Within r2SCAN+rVV10, a wurtzite AlN(0001) film sandwiched between two Pt(111) electrodes under short-circuit boundary conditions (8 cation planes thick, fcc Pt strained to fit the film, abrupt single-domain model, with 1 N added for each outermost cation at its top interface, polarized toward the top interface, at the interface that the polarization points away from) (remark: not checked against measurements; an electrode reconstructed) is found to have an interfacial N–Pt contact density (N in the film, Pt in the electrode) of 12.0 per nm², a shortest contact distance between film N and electrode Pt atoms of 2.17 Å, an avg. contact length, film N to electrode Pt of 2.17 Å, an interfacial Al–Pt contact density (Al in the film, Pt in the electrode) of 28.0 per nm², a shortest contact distance between film Al and electrode Pt atoms of 2.76 Å and an avg. contact length, film Al to electrode Pt of 2.99 Å.